Computed values

Calculations on the surface reaction HCOOH(ads) → HCOO(ads) + H(ads) on Cp-covered Ir(111) (1.9 Cp nm⁻²) (1.61 nm² cell) with RPBE//rev-vdW-DF2 (remark: the layer has a lower arrangement that the search missed; any barrier to entering the layer is left out) yield a TS energy vs. gas-phase reactant of 0.44 eV. Calculations on the splitting of surface-bound NH3 into surface-bound NH2 and one H adatom on Ru(10-15) with C6H5C2H5 preadsorbed at an areal density of 1.8 nm⁻² (1.69 nm² cell, PhEt: ethylbenzene) with optB88-vdW//rev-vdW-DF2 (remark: the same calculation in rev-vdW-DF2 missed its lab check on clean surfaces' barriers; any barrier to entering the layer is left out) yield a TS energy vs. gas-phase reactant of 0.12 eV.